At the rev-vdW-DF2 level, the band of the bend of OH bonded to Hf (mixed with the bend of OH bonded to Hf and Si; Hf-O stretch of OH bonded to Hf; the lower in wavenumber of 2 such; one mode per cell) at the reacting site after the step Hf-O-H* + SiMe3(NMe2) → Hf-O-SiMe3* + HNMe2 (earlier: HfCl4 binds at O-H and loses Cl as HCl, then H2O replaces the grafted group's Cl with OH, releasing HCl (three times)) on α-cristobalite SiO₂(101) surface with 4.9 single silanol groups per nm² (1.6 nm² supercell) (remark: such values missed their lab check in r2SCAN+rVV10; another conformer than in r2SCAN+rVV10; the product may have lower forms; less sure, as it couples to atoms that were held) shows a harmonic vibrational frequency of 518 1/cm.